Simulation summary

the P<sub>2</sub>Si<sub>2</sub>O<sub>9</sub>/GaN heterojunction was studied in dielectric-dependent PBE0 (remark: a learned potential made the glass), where its theoretical E<sub>g</sub> (insulator) equals 9.20 eV.